Within r2SCAN meta-GGA, LiAlTiO$_4$ (#74) is found to have a ρ$_{calc}$ of 3.55 g/cc, an energy above the lowest-energy combination of other phases of 40 meV atom⁻¹ and a cohesive energy of 6.12 eV per atom. BaSrMgSi$_2$O$_7$ (#4) was studied in r2SCAN meta-GGA, where its ρ$_{calc}$ equals 3.98 g/cc, its energy above the lowest-energy combination of other phases equals 1 meV atom⁻¹ and its cohesive energy equals 6.13 eV per atom. Within r2SCAN meta-GGA, HfNb$_3$ (#71) is found to have a ρ$_{calc}$ of 10.02 g/cc, an energy above the lowest-energy combination of other phases of 44 meV atom⁻¹ and a DOS at E$_F$ of 1.42 per eV per atom. ordered Hg$_{0.25}$Cd$_{0.75}$Te (#121) was studied in r2SCAN+rVV10, where its ρ$_{calc}$ equals 6.28 g/cc, its energy above the lowest-energy combination of other phases equals 3 meV atom⁻¹ and its cohesive energy equals 2.27 eV per atom. Within r2SCAN meta-GGA, Zr$_2$Ge (#62) is found to have a ρ$_{calc}$ of 6.91 g/cc, an energy above the lowest-energy combination of other phases of 89 meV atom⁻¹, a cohesive energy of 5.80 eV per atom and a DOS at E$_F$ of 0.69 per eV per atom. Within r2SCAN meta-GGA, ZrSnTe (#129) is found to have a ρ$_{calc}$ of 7.60 g/cc, an energy above the lowest-energy combination of other phases of -31 meV atom⁻¹, a cohesive energy of 4.50 eV per atom and a DOS at E$_F$ of 0.22 per eV per atom. As measured, it has a density of 7.826 g/cm³ (tetragonal, calculated from X-ray cell). Li$_6$Sn$_2$O$_7$ (#15) was studied in r2SCAN meta-GGA, where its ρ$_{calc}$ equals 4.34 g/cc, its energy above the lowest-energy combination of other phases equals 3 meV atom⁻¹ and its cohesive energy equals 4.42 eV per atom. HoTi$_2$Ga$_4$ (#139) (spin polarization neglected) was studied in r2SCAN meta-GGA, where its ρ$_{calc}$ equals 7.35 g/cc and its DOS at E$_F$ equals 0.677 per eV per atom. ordered Ba$_{0.2}$Sr$_{0.8}$O (#166) was studied in r2SCAN+U, where its ρ$_{calc}$ equals 5.25 g/cc and its energy above the lowest-energy combination of other phases equals 14 meV atom⁻¹. 3C-SiC (#216) was studied in r2SCAN meta-GGA, where its ρ$_{calc}$ equals 3.22 g/cc, its energy above the lowest-energy combination of other phases equals -299 meV atom⁻¹ and its cohesive energy equals 6.44 eV per atom. Experiment gives it a density of 3.17 g/cm³ (β, fcc) and a cohesive energy of 6.15 eV per atom (zincblende). Within r2SCAN meta-GGA, Hf$_4$Co$_2$In$_4$Sn (#10) is found to have a ρ$_{calc}$ of 10.71 g/cc, an energy above the lowest-energy combination of other phases of 15 meV atom⁻¹, a cohesive energy of 4.68 eV per atom and a DOS at E$_F$ of 0.37 per eV per atom. Within r2SCAN meta-GGA, TaCuAl (Amm2) is found to have a ρ$_{calc}$ of 10.47 g/cc, an energy above the lowest-energy combination of other phases of 36 meV atom⁻¹, a cohesive energy of 5.44 eV per atom and a DOS at E$_F$ of 0.40 per eV per atom. C14 MoFe$_2$ was studied in r2SCAN meta-GGA, where its ρ$_{calc}$ equals 8.81 g/cc, its energy above the lowest-energy combination of other phases equals 141 meV atom⁻¹, its cohesive energy equals 4.85 eV per atom and its DOS at E$_F$ equals 0.70 per eV per atom. Within r2SCAN meta-GGA, Sc$_3$ZnGa$_2$ (#164) is found to have a ρ$_{calc}$ of 5.08 g/cc, an energy above the lowest-energy combination of other phases of 22 meV atom⁻¹, a cohesive energy of 3.79 eV per atom and a DOS at E$_F$ of 0.52 per eV per atom. Ti$_2$TaO$_6$ (#12) was studied in r2SCAN+U, where its ρ$_{calc}$ equals 6.42 g/cc and its energy above the lowest-energy combination of other phases equals 48 meV atom⁻¹. chalcopyrite BeSnAs$_2$ was studied in r2SCAN+rVV10, where its ρ$_{calc}$ equals 5.24 g/cc, its energy above the lowest-energy combination of other phases equals -77 meV atom⁻¹ and its cohesive energy equals 3.62 eV per atom. Ca$_2$BiF (#14) was studied in r2SCAN+rVV10, where its ρ$_{calc}$ equals 4.94 g/cc, its energy above the lowest-energy combination of other phases equals 17 meV atom⁻¹ and its cohesive energy equals 4.23 eV per atom. V$_3$MoO$_6$ (#155) was studied in r2SCAN meta-GGA, where its ρ$_{calc}$ equals 5.59 g/cc, its energy above the lowest-energy combination of other phases equals 34 meV atom⁻¹ and its cohesive energy equals 6.10 eV per atom. MnFe$_2$Co (#225) was studied in r2SCAN meta-GGA, where its ρ$_{calc}$ equals 7.76 g/cc, its energy above the lowest-energy combination of other phases equals 195 meV atom⁻¹, its cohesive energy equals 4.28 eV per atom and its DOS at E$_F$ equals 0.93 per eV per atom. C$_2$H$_9$P$_2$O$_6$N (#2) was studied in r2SCAN+rVV10, where its ρ$_{calc}$ equals 1.96 g/cc, its energy above the lowest-energy combination of other phases equals 76 meV atom⁻¹ and its cohesive energy equals 4.34 eV per atom. Within r2SCAN meta-GGA, ordered Hf$_{0.75}$Ti$_{0.25}$N (#65) is found to have a ρ$_{calc}$ of 11.92 g/cc, an energy above the lowest-energy combination of other phases of 42 meV atom⁻¹, a cohesive energy of 7.25 eV per atom and a DOS at E$_F$ of 0.35 per eV per atom. Within r2SCAN+rVV10, InSnTe (R-3m) is found to have a ρ$_{calc}$ of 5.58 g/cc, an energy above the lowest-energy combination of other phases of 16 meV atom⁻¹ and a cohesive energy of 3.15 eV per atom. Na$_2$ZnS$_2$ (#72) was studied in r2SCAN meta-GGA, where its ρ$_{calc}$ equals 2.80 g/cc, its energy above the lowest-energy combination of other phases equals 10 meV atom⁻¹ and its cohesive energy equals 3.08 eV per atom. Fe$_2$Ni$_3$ (#139) was studied in r2SCAN meta-GGA, where its ρ$_{calc}$ equals 8.66 g/cc, its energy above the lowest-energy combination of other phases equals 31 meV atom⁻¹, its cohesive energy equals 4.74 eV per atom and its DOS at E$_F$ equals 0.62 per eV per atom.